Relaxed structures from a DFT study of Na on Ca's site next to interstitial F in CaF2 (Fm-3m)

They can include metastable forms and reference structures, such as a clean host or a free molecule. Learned potentials proposed many of the starting structures, and made any amorphous part.

A periodic cell (Ca39F81Na, charge +1, net moment 1 μB), relaxed in HSE06:
121
Lattice="-5.4676 8.2014 8.2014 -8.2014 8.2014 -5.4676 -8.2014 -5.4676 8.2014" pbc="T T T"
F -6.851 6.83 -4.092
Ca -8.204 5.47 -2.723
F -6.852 4.111 -1.367
F -4.135 4.095 -1.363
F -9.633 6.844 -1.356
F -6.859 6.842 -1.364
F -9.55 9.583 -1.344
Ca -2.767 2.726 0.018
Ca -8.207 2.766 -0.02
Ca -10.947 5.477 0.006
Ca -5.482 5.465 -0.006
Ca -8.208 8.212 0.004
Ca -10.875 11.002 0.012
Ca -0.076 -0.018 0.062
F -4.126 1.346 1.4
F -6.875 1.383 1.364
F -1.375 1.365 1.425
F -12.368 4.121 1.372
F -9.609 4.123 1.364
F -6.852 4.104 1.368
F -4.119 4.094 1.371
F -9.6 6.846 1.372
F -6.862 6.832 1.362
F -12.332 6.903 1.421
F -9.545 9.58 1.384
F -12.23 9.676 1.406
F -12.288 12.414 1.373
Ca -2.732 0.01 2.738
Ca -5.473 2.75 2.725
Ca -10.95 2.756 2.735
Ca -8.21 5.464 2.736
Ca -10.882 8.233 2.785
Ca -13.649 10.947 2.774
Ca -13.556 5.479 2.87
F -15.016 4.091 4.048
F -4.24 -1.355 4.096
F -6.795 1.338 4.119
F -12.303 1.386 4.09
F -9.567 1.403 4.067
F -4.039 1.405 4.12
F -12.269 4.102 4.13
F -9.559 4.104 4.101
F -6.832 4.072 4.102
F -4.097 4.091 4.104
F -9.556 6.834 4.11
F -6.829 6.792 4.101
F -15.011 6.853 4.055
F -15.044 9.572 4.096
F -12.31 9.564 4.112
F -9.577 9.583 4.13
F -15.013 12.307 4.101
F -12.304 12.306 4.104
F -15.046 15.031 4.117
F -12.259 6.845 4.17
F -7.023 -0.894 4.357
Ca -10.941 -0.013 5.457
Ca -5.245 0.162 5.531
Ca -13.674 2.72 5.475
Ca -8.203 2.712 5.456
Ca -16.394 5.465 5.468
Ca -10.898 5.465 5.508
Ca -5.461 5.465 5.451
Ca -13.658 8.214 5.487
Ca -8.203 8.183 5.478
Ca -16.36 10.912 5.452
Ca -10.939 10.943 5.48
F -6.909 -3.713 6.781
F -6.89 -1.776 6.821
F -12.309 1.355 6.821
F -9.546 1.378 6.816
F -6.812 3.986 6.827
F -15.025 4.102 6.81
F -12.294 4.093 6.822
F -9.548 4.091 6.821
F -6.804 6.749 6.841
F -15.024 6.832 6.795
F -9.552 6.825 6.849
F -17.757 6.853 6.834
F -17.754 9.573 6.805
F -15.029 9.571 6.823
F -12.317 9.571 6.847
F -17.716 12.309 6.8
F -15.039 12.316 6.836
F -9.662 -1.309 6.915
F -6.788 1.142 6.863
F -12.29 6.833 6.915
F -9.611 9.564 6.855
F -6.943 9.448 6.95
Ca -19.06 10.899 8.144
Ca -8.28 -0.012 8.247
Ca -10.945 2.697 8.163
Ca -8.159 5.434 8.163
Ca -13.664 5.454 8.197
Ca -16.407 8.202 8.165
Ca -10.937 8.21 8.219
F -9.502 4.031 9.503
F -15.014 4.11 9.542
F -12.262 4.096 9.518
F -9.527 6.798 9.542
F -15.028 6.857 9.496
F -17.771 9.575 9.546
F -15.087 9.619 9.519
F -9.573 -1.388 9.608
F -9.589 1.344 9.561
F -12.321 1.36 9.559
F -17.748 6.861 9.576
F -20.492 9.818 9.578
F -12.279 6.839 9.748
Ca -10.779 5.354 10.763
Ca -13.811 8.291 10.81
Ca -10.956 -0.01 10.926
Ca -13.711 2.707 10.918
Ca -16.389 5.47 10.945
Ca -19.129 8.233 10.951
F -12.195 3.938 12.195
F -15.084 6.896 12.22
F -12.287 1.331 12.312
F -15.093 4.025 12.257
F -17.791 6.845 12.304
F -12.416 5.828 12.445
Na -14.205 5.4 13.77

A periodic cell (Ca39F81Na), relaxed in HSE06:
121
Lattice="-5.4676 8.2014 8.2014 -8.2014 8.2014 -5.4676 -8.2014 -5.4676 8.2014" pbc="T T T"
F -6.831 6.837 -4.095
Ca -8.203 5.485 -2.736
F -6.842 4.115 -1.367
F -4.127 4.1 -1.358
F -9.623 6.844 -1.362
F -6.854 6.844 -1.365
F -9.562 9.57 -1.331
Ca -0.002 0.004 0.002
Ca -2.754 2.732 0.026
Ca -8.208 2.769 -0.031
Ca -10.938 5.473 -0.004
Ca -5.469 5.469 -0.006
Ca -8.196 8.212 0.013
Ca -10.891 10.963 0.026
F -12.311 4.126 1.334
F -4.136 1.345 1.41
F -6.882 1.385 1.355
F -1.385 1.367 1.434
F -9.577 4.124 1.356
F -6.839 4.102 1.366
F -4.118 4.094 1.379
F -9.544 6.844 1.37
F -6.83 6.836 1.361
F -12.227 6.864 1.393
F -12.226 9.617 1.445
F -9.528 9.577 1.397
F -12.287 12.305 1.375
Ca -2.742 0.009 2.748
Ca -5.469 2.733 2.743
Ca -10.972 2.779 2.727
Ca -13.709 5.472 2.706
Ca -8.199 5.468 2.732
Ca -10.884 8.21 2.785
Ca -13.653 10.964 2.767
F -4.25 -1.366 4.097
F -6.834 1.333 4.103
F -12.298 1.375 4.095
F -9.578 1.432 4.053
F -15.048 4.102 4.114
F -12.319 4.115 4.078
F -9.576 4.125 4.089
F -6.834 4.068 4.095
F -4.093 4.081 4.104
F -15.043 6.827 4.107
F -12.3 6.841 4.123
F -9.558 6.838 4.112
F -6.834 6.798 4.095
F -15.022 9.56 4.089
F -12.296 9.572 4.128
F -9.56 9.577 4.135
F -15.018 12.31 4.1
F -12.3 12.315 4.114
F -15.036 15.038 4.105
F -4.078 1.376 4.159
F -6.997 -0.852 4.266
Ca -16.373 10.901 5.448
Ca -10.917 -0.026 5.456
Ca -13.673 2.737 5.458
Ca -8.202 2.742 5.46
Ca -16.403 5.465 5.473
Ca -10.938 5.473 5.464
Ca -5.452 5.456 5.463
Ca -13.669 8.193 5.466
Ca -8.189 8.204 5.485
Ca -10.937 10.938 5.484
Ca -5.324 0.106 5.644
Na -8.479 -2.863 5.753
F -12.304 1.358 6.819
F -9.544 1.369 6.794
F -6.793 1.42 6.843
F -15.028 4.102 6.847
F -12.297 4.097 6.8
F -9.563 4.104 6.806
F -6.82 4.098 6.827
F -17.771 6.841 6.843
F -15.033 6.835 6.82
F -9.572 6.835 6.839
F -6.815 6.801 6.819
F -17.777 9.575 6.818
F -15.039 9.567 6.814
F -12.326 9.567 6.847
F -17.704 12.302 6.787
F -15.023 12.313 6.822
F -6.836 -4.142 6.855
F -9.641 -1.336 6.904
F -6.744 -1.287 6.862
F -12.299 6.833 6.895
F -9.625 9.57 6.864
F -6.964 9.466 6.975
Ca -8.196 -0.029 8.176
Ca -10.928 2.694 8.15
Ca -13.665 5.459 8.199
Ca -8.158 5.469 8.154
Ca -16.433 8.209 8.164
Ca -10.944 8.207 8.215
Ca -19.149 10.926 8.224
F -9.565 1.346 9.545
F -9.497 4.039 9.487
F -12.253 4.097 9.493
F -9.533 6.805 9.541
F -15.037 6.862 9.498
F -15.104 9.63 9.501
F -9.572 -1.376 9.598
F -12.3 1.364 9.556
F -15.002 4.114 9.572
F -17.747 6.85 9.583
F -20.501 9.546 9.574
F -17.783 9.579 9.565
F -12.288 6.838 9.721
Ca -10.774 5.341 10.771
Ca -13.837 8.312 10.796
Ca -10.94 -0.001 10.924
Ca -13.691 2.717 10.937
Ca -19.128 8.204 10.946
Ca -16.359 5.468 10.979
F -12.17 3.946 12.164
F -15.063 6.922 12.214
F -12.308 1.331 12.303
F -15.044 4.052 12.307
F -17.779 6.829 12.314
F -12.416 5.885 12.415

A periodic cell (Ca39F81Na, charge +1, net moment 1 μB), relaxed in DD-r2SCAN (45.6% exact exchange):
121
Lattice="-5.4035 8.1053 8.1053 -8.1053 8.1053 -5.4035 -8.1053 -5.4035 8.1053" pbc="T T T"
F -6.781 6.744 -4.048
Ca -8.112 5.397 -2.688
F -4.078 4.04 -1.351
F -6.764 4.056 -1.354
F -6.784 6.755 -1.351
F -9.537 6.753 -1.336
F -9.447 9.454 -1.332
Ca -8.112 2.732 -0.027
Ca -2.736 2.682 0.019
Ca -10.825 5.403 0.01
Ca -5.418 5.395 -0.006
Ca -8.111 8.105 0.005
Ca -10.751 10.858 0.009
F -6.799 1.36 1.339
F -12.255 4.065 1.349
F -9.504 4.072 1.347
F -6.773 6.743 1.345
F -4.083 1.318 1.387
F -1.372 1.33 1.409
F -6.776 4.047 1.351
F -4.075 4.032 1.351
F -12.161 6.813 1.409
F -9.478 6.76 1.359
F -9.433 9.463 1.365
F -12.081 9.551 1.404
F -12.147 12.249 1.356
Ca -2.722 -0.01 2.713
Ca -10.838 2.724 2.693
Ca -5.414 2.706 2.697
Ca -8.111 5.397 2.703
Ca -13.489 10.819 2.738
Ca -13.399 5.428 2.826
Ca -10.746 8.132 2.756
F -12.166 1.366 4.034
F -9.467 1.384 4.011
F -14.848 4.035 3.963
F -9.455 4.05 4.05
F -14.837 6.758 4.014
F -14.857 9.439 4.038
F -4.254 -1.361 4.066
F -6.723 1.319 4.062
F -4.001 1.366 4.081
F -6.757 4.025 4.053
F -4.052 4.013 4.056
F -12.135 4.055 4.075
F -9.444 6.746 4.068
F -6.75 6.714 4.058
F -12.113 6.767 4.122
F -12.158 9.451 4.067
F -9.451 9.467 4.083
F -14.839 12.15 4.053
F -12.154 12.162 4.056
F -14.887 14.836 4.078
F -6.989 -0.867 4.324
Ca -10.815 -0.015 5.389
Ca -13.518 2.683 5.401
Ca -8.105 2.68 5.39
Ca -16.207 5.388 5.396
Ca -10.775 5.393 5.442
Ca -5.403 5.392 5.39
Ca -13.495 8.11 5.424
Ca -8.104 8.077 5.416
Ca -16.166 10.769 5.378
Ca -10.806 10.808 5.415
Ca -5.194 0.155 5.497
F -6.845 -3.528 6.647
F -6.767 -1.64 6.72
F -12.171 1.33 6.731
F -9.435 1.344 6.724
F -14.856 4.044 6.718
F -12.157 4.037 6.728
F -9.441 4.03 6.74
F -6.737 3.959 6.747
F -14.852 6.741 6.715
F -17.552 6.754 6.743
F -17.544 9.44 6.704
F -14.849 9.45 6.738
F -17.476 12.148 6.723
F -9.542 -1.311 6.821
F -6.715 1.187 6.774
F -12.15 6.744 6.84
F -9.447 6.737 6.778
F -6.735 6.672 6.768
F -9.491 9.439 6.776
F -12.165 9.451 6.769
F -14.855 12.164 6.753
F -6.846 9.334 6.867
Ca -18.848 10.756 8.01
Ca -8.167 -0.027 8.132
Ca -10.816 2.651 8.06
Ca -13.512 5.38 8.097
Ca -8.079 5.36 8.077
Ca -16.223 8.098 8.058
Ca -10.81 8.097 8.133
Ca -5.494 8.065 8.174
F -12.165 1.331 9.441
F -9.467 1.311 9.437
F -12.131 4.037 9.373
F -9.398 3.962 9.391
F -14.843 4.055 9.431
F -9.437 6.696 9.448
F -14.861 6.776 9.382
F -17.57 9.455 9.422
F -14.927 9.515 9.39
F -9.459 -1.388 9.479
F -17.544 6.775 9.459
F -20.261 9.702 9.46
F -12.153 6.749 9.676
Ca -10.685 5.236 10.665
Ca -13.666 8.215 10.662
Ca -10.826 -0.03 10.788
Ca -13.523 2.671 10.799
Ca -16.192 5.4 10.81
Ca -18.908 8.133 10.812
F -12.001 3.84 11.999
F -14.904 3.981 12.117
F -14.879 6.811 12.076
F -12.146 1.26 12.166
F -17.572 6.76 12.152
F -12.333 5.883 12.329
Na -14.076 5.327 13.604

A periodic cell (Ca39F81Na), relaxed in DD-r2SCAN (45.6% exact exchange):
121
Lattice="-5.4035 8.1053 8.1053 -8.1053 8.1053 -5.4035 -8.1053 -5.4035 8.1053" pbc="T T T"
F -6.756 6.751 -4.047
Ca -8.109 5.417 -2.702
F -6.759 4.063 -1.353
F -4.076 4.046 -1.342
F -9.522 6.759 -1.343
F -6.778 6.76 -1.348
F -9.454 9.45 -1.319
Ca -2.728 2.692 0.028
Ca -10.815 5.404 0.001
Ca -5.407 5.402 -0.004
Ca -8.102 8.11 0.015
Ca -10.761 10.831 0.025
F -6.802 1.366 1.334
F -12.178 4.075 1.319
F -9.468 4.075 1.342
F -6.752 6.75 1.346
F -4.09 1.322 1.394
F -1.373 1.341 1.416
F -6.762 4.048 1.35
F -4.075 4.04 1.363
F -12.091 6.785 1.38
F -9.439 6.761 1.357
F -12.079 9.51 1.434
F -9.418 9.461 1.382
F -12.144 12.158 1.361
Ca -2.721 -0.003 2.715
Ca -10.852 2.745 2.69
Ca -5.41 2.697 2.713
Ca -13.552 5.403 2.667
Ca -8.104 5.403 2.702
Ca -13.494 10.833 2.738
Ca -10.757 8.111 2.755
F -12.156 1.355 4.045
F -9.474 1.409 4.006
F -6.758 4.029 4.048
F -12.181 4.066 4.028
F -9.468 4.069 4.041
F -14.868 6.742 4.049
F -14.844 9.44 4.039
F -4.251 -1.357 4.059
F -6.753 1.326 4.051
F -4.028 1.351 4.109
F -14.874 4.048 4.058
F -4.046 4.011 4.059
F -6.758 6.723 4.052
F -12.159 6.755 4.073
F -9.449 6.751 4.068
F -12.15 9.455 4.08
F -9.441 9.461 4.086
F -14.844 12.162 4.055
F -12.152 12.167 4.068
F -14.869 14.855 4.06
F -6.954 -0.854 4.252
Ca -10.79 -0.03 5.392
Ca -13.516 2.7 5.392
Ca -8.107 2.709 5.393
Ca -16.214 5.392 5.406
Ca -10.814 5.403 5.401
Ca -5.393 5.383 5.402
Ca -13.509 8.091 5.403
Ca -8.094 8.099 5.422
Ca -16.182 10.767 5.383
Ca -10.806 10.805 5.42
Ca -5.26 0.119 5.578
Na -8.397 -2.859 5.701
F -12.163 1.334 6.734
F -9.433 1.344 6.711
F -12.159 4.043 6.714
F -9.455 4.05 6.728
F -14.86 6.748 6.738
F -6.741 6.712 6.744
F -14.86 9.448 6.734
F -17.57 9.457 6.73
F -17.473 12.153 6.717
F -14.843 12.166 6.742
F -6.773 -4.088 6.755
F -9.525 -1.336 6.816
F -6.675 -1.281 6.751
F -6.718 1.397 6.765
F -14.856 4.049 6.764
F -6.744 4.039 6.751
F -12.159 6.748 6.823
F -9.465 6.748 6.765
F -17.563 6.754 6.758
F -12.18 9.449 6.767
F -9.514 9.449 6.785
F -6.89 9.344 6.899
Ca -8.103 -0.034 8.078
Ca -10.802 2.656 8.052
Ca -13.513 5.389 8.104
Ca -8.073 5.396 8.067
Ca -16.244 8.111 8.066
Ca -10.817 8.1 8.128
Ca -5.41 8.099 8.107
Ca -18.936 10.792 8.105
Ca -13.516 10.841 8.072
F -12.153 1.342 9.441
F -9.451 1.32 9.429
F -12.121 4.045 9.356
F -9.391 3.975 9.378
F -9.435 6.709 9.441
F -14.865 6.783 9.388
F -17.577 9.461 9.448
F -14.934 9.525 9.383
F -9.461 -1.369 9.479
F -14.831 4.06 9.465
F -17.536 6.764 9.471
F -20.265 9.433 9.464
F -12.156 6.754 9.654
Ca -10.673 5.239 10.667
Ca -13.678 8.232 10.664
Ca -10.814 -0.011 10.796
Ca -13.512 2.68 10.817
Ca -18.904 8.105 10.815
Ca -16.161 5.399 10.85
F -11.979 3.846 11.969
F -14.857 6.834 12.076
F -12.169 1.27 12.162
F -14.85 4.012 12.177
F -17.561 6.745 12.168
F -12.316 5.895 12.311

A periodic cell (Ca39F81Na, charge +1, net moment 1 μB), relaxed in r2SCAN:
121
Lattice="-5.4383 8.1575 8.1575 -8.1575 8.1575 -5.4383 -8.1575 -5.4383 8.1575" pbc="T T T"
F -6.816 6.796 -4.075
Ca -8.168 5.44 -2.716
F -6.836 4.082 -1.365
F -4.123 4.073 -1.362
F -9.557 6.803 -1.362
F -6.817 6.801 -1.366
F -9.511 9.534 -1.351
Ca -0.068 0.002 0.045
Ca -8.172 2.736 -0.012
Ca -2.749 2.716 0.007
Ca -10.894 5.448 0.001
Ca -5.46 5.424 -0.018
Ca -8.182 8.163 -0.018
Ca -10.841 10.926 0.01
F -6.857 6.772 1.329
F -6.826 1.368 1.354
F -4.096 1.355 1.376
F -1.36 1.372 1.4
F -12.276 4.077 1.386
F -9.556 4.087 1.356
F -6.817 4.074 1.358
F -4.095 4.08 1.36
F -12.276 6.835 1.393
F -9.56 6.801 1.354
F -9.511 9.522 1.362
F -12.198 9.589 1.376
F -12.232 12.326 1.363
Ca -2.706 0.027 2.715
Ca -10.87 2.723 2.744
Ca -5.445 2.732 2.704
Ca -8.182 5.419 2.717
Ca -10.843 8.182 2.748
Ca -13.586 10.875 2.743
Ca -13.489 5.446 2.846
F -14.934 4.07 4.032
F -14.935 6.815 4.033
F -4.131 -1.35 4.053
F -6.769 1.345 4.084
F -12.241 1.374 4.08
F -9.515 1.385 4.071
F -4.041 1.395 4.086
F -12.204 4.077 4.126
F -9.508 4.075 4.087
F -6.799 4.05 4.082
F -4.079 4.095 4.08
F -6.798 6.748 4.063
F -12.197 6.811 4.127
F -9.509 6.794 4.076
F -14.978 9.521 4.072
F -12.254 9.512 4.079
F -9.537 9.528 4.092
F -14.944 12.239 4.075
F -12.249 12.236 4.077
F -14.96 14.957 4.081
F -6.859 -0.989 4.178
Ca -10.886 -0.009 5.436
Ca -8.161 2.692 5.438
Ca -16.305 5.441 5.438
Ca -5.44 5.437 5.424
Ca -13.591 8.17 5.448
Ca -8.157 8.154 5.434
Ca -16.293 10.863 5.426
Ca -10.89 10.881 5.44
Ca -5.284 0.099 5.46
Ca -13.601 2.705 5.451
Ca -10.843 5.441 5.476
F -6.848 -3.733 6.759
F -6.854 -1.728 6.763
F -6.776 1.148 6.816
F -12.245 1.353 6.796
F -9.508 1.38 6.803
F -6.778 3.984 6.786
F -14.949 4.08 6.77
F -12.23 4.075 6.827
F -9.502 4.073 6.792
F -6.764 6.737 6.79
F -17.666 6.811 6.8
F -14.941 6.793 6.768
F -12.227 6.799 6.834
F -9.498 6.796 6.799
F -17.65 9.509 6.792
F -14.955 9.519 6.789
F -12.255 9.523 6.8
F -9.553 9.519 6.798
F -17.718 12.244 6.77
F -14.999 12.245 6.798
F -9.612 -1.292 6.883
F -6.89 9.425 6.886
Ca -10.893 2.696 8.145
Ca -8.112 5.418 8.11
Ca -16.3 8.136 8.138
Ca -10.882 8.181 8.148
Ca -8.24 -0.009 8.202
Ca -13.586 5.431 8.159
Ca -18.897 10.804 8.172
F -12.275 1.349 9.509
F -9.548 1.354 9.528
F -9.462 4.048 9.46
F -14.955 4.073 9.467
F -17.665 6.813 9.524
F -14.945 6.798 9.468
F -9.458 6.809 9.462
F -17.649 9.495 9.529
F -14.988 9.544 9.49
F -20.37 9.728 9.532
F -9.525 -1.371 9.559
F -12.21 4.073 9.573
F -12.208 6.799 9.588
Ca -10.707 5.433 10.69
Ca -13.708 2.662 10.804
Ca -13.696 8.206 10.804
Ca -10.893 -0.009 10.868
Ca -16.31 5.441 10.885
Ca -19.032 8.171 10.904
F -12.216 1.369 12.243
F -15.017 4.011 12.171
F -17.705 6.804 12.239
F -15.016 6.855 12.172
F -12.287 3.734 12.298
F -12.322 5.458 12.34
Na -14.09 5.427 13.679

A periodic cell (Ca39F81Na), relaxed in r2SCAN:
121
Lattice="-5.4383 8.1575 8.1575 -8.1575 8.1575 -5.4383 -8.1575 -5.4383 8.1575" pbc="T T T"
F -6.796 6.8 -4.077
Ca -8.165 5.452 -2.726
F -6.829 4.085 -1.362
F -4.123 4.074 -1.354
F -9.549 6.803 -1.364
F -6.813 6.803 -1.365
F -9.518 9.522 -1.337
Ca -2.737 2.721 0.02
Ca -10.889 5.443 -0.007
Ca -5.449 5.427 -0.015
Ca -8.172 8.162 -0.007
Ca -10.851 10.893 0.025
F -6.831 6.776 1.333
F -6.831 1.368 1.354
F -4.104 1.352 1.386
F -1.367 1.368 1.407
F -12.219 4.085 1.353
F -9.524 4.085 1.352
F -6.803 4.071 1.359
F -4.094 4.08 1.372
F -12.198 6.807 1.369
F -9.518 6.796 1.355
F -12.192 9.544 1.413
F -9.495 9.516 1.379
F -12.229 12.229 1.368
Ca -2.714 0.023 2.726
Ca -10.892 2.743 2.737
Ca -5.439 2.718 2.722
Ca -13.637 5.443 2.693
Ca -8.173 5.422 2.715
Ca -13.59 10.891 2.744
Ca -10.848 8.159 2.751
F -4.145 -1.357 4.054
F -6.853 -0.943 4.139
F -6.796 1.341 4.082
F -12.235 1.363 4.087
F -9.523 1.403 4.063
F -4.068 1.375 4.118
F -6.8 4.045 4.076
F -14.964 4.083 4.091
F -12.249 4.088 4.077
F -9.524 4.092 4.077
F -4.073 4.087 4.082
F -6.803 6.747 4.06
F -14.963 6.797 4.094
F -12.24 6.801 4.084
F -9.511 6.798 4.08
F -14.958 9.515 4.078
F -12.242 9.516 4.095
F -9.524 9.522 4.1
F -14.947 12.244 4.078
F -12.242 12.241 4.091
F -14.95 14.963 4.073
Ca -10.866 -0.02 5.44
Ca -13.602 2.722 5.434
Ca -8.163 2.724 5.444
Ca -16.313 5.44 5.446
Ca -10.882 5.448 5.435
Ca -5.428 5.429 5.434
Ca -13.601 8.15 5.435
Ca -8.141 8.173 5.444
Ca -16.304 10.852 5.432
Ca -10.887 10.875 5.447
Ca -5.359 0.064 5.566
Na -8.421 -2.736 5.706
F -6.772 -4.126 6.816
F -6.756 -1.301 6.829
F -12.242 1.355 6.795
F -9.506 1.379 6.785
F -6.779 1.403 6.81
F -14.951 4.079 6.803
F -12.233 4.078 6.803
F -9.516 4.09 6.78
F -6.783 4.08 6.788
F -17.677 6.802 6.814
F -14.95 6.795 6.801
F -12.235 6.798 6.824
F -9.516 6.804 6.789
F -6.772 6.78 6.772
F -17.674 9.515 6.812
F -14.963 9.513 6.79
F -12.261 9.518 6.804
F -9.562 9.523 6.811
F -17.697 12.235 6.764
F -14.98 12.242 6.789
F -9.613 -1.299 6.893
F -6.901 9.45 6.905
Ca -8.155 -5.42 8.147
Ca -8.161 -0.019 8.144
Ca -10.879 2.692 8.131
Ca -8.109 5.448 8.103
Ca -16.325 8.146 8.145
Ca -10.886 8.176 8.149
Ca -13.61 10.893 8.141
Ca -13.588 5.432 8.161
Ca -18.991 10.831 8.25
F -9.452 4.049 9.445
F -12.26 1.352 9.506
F -9.531 1.358 9.518
F -14.945 4.074 9.493
F -12.201 4.073 9.531
F -17.658 6.798 9.536
F -14.951 6.8 9.482
F -9.462 6.81 9.462
F -20.38 9.479 9.526
F -17.662 9.5 9.548
F -14.999 9.55 9.483
F -9.52 -1.359 9.558
F -12.209 6.796 9.581
Ca -10.695 5.411 10.692
Ca -13.687 2.667 10.825
Ca -13.716 8.219 10.801
Ca -10.878 0.002 10.872
Ca -16.279 5.434 10.922
Ca -19.028 8.143 10.902
F -12.235 1.374 12.233
F -12.218 3.783 12.212
F -14.97 4.021 12.211
F -14.983 6.855 12.195
F -12.31 5.529 12.309
F -17.689 6.789 12.252
